At the r2SCAN+rVV10 level, trichloro(cyclopentadienyl)hafnium adsorbed on a full inhibitor layer of aniline (bound by aniline → C6H6N* + ½ H2; 2.7 per nm²) on clean tungsten (110) surface (supercell area of 1.48 nm²) shows a shortest distance from the molecule's H to an inhibitor's C of 2.40 Å, a height of the precursor's Hf above the undisturbed layer's top heavy atom of 1.3 Å and a net Bader charge of the adsorbed molecule of -0.01 e.
According to r2SCAN+rVV10, (1-ethyl-1,4-cyclohexadiene)(ethylbenzene)ruthenium adsorbed on a full inhibitor layer of acetylacetone (enol) (bound by Hacac → C5H7O2* + ½ H2; 2.7 per nm²) on clean copper (111) surface (supercell area of 1.48 nm²) has a shortest distance from the molecule's H to an inhibitor's C of 2.56 Å, a height of the precursor's Ru above the undisturbed layer's top heavy atom of 3.7 Å and a net Bader charge of the adsorbed molecule of -0.01 e.